With r²SCAN+rVV10, we obtain for a free film of brookite (Pbca) TiO2 (bare, from bulk and surface energies alone) (remark: this method missed its lab check; probably wrong, as the bulk phases come out in the wrong order) a thickness above which it is more stable than the rutile (P42/mnm) phase (at that phase's density) of 5.9 nm.